HSE06 hybrid DFT predicts that a substitutional oxygen impurity at the carbon site (site 1 of 3) in W₄MoC₅ in P6̄m2, no. 187 (20% O doping) has a near-Fermi-level density of states (DOS, window half-width ≈ 0.4 eV) of 0.123 states/eV per atom.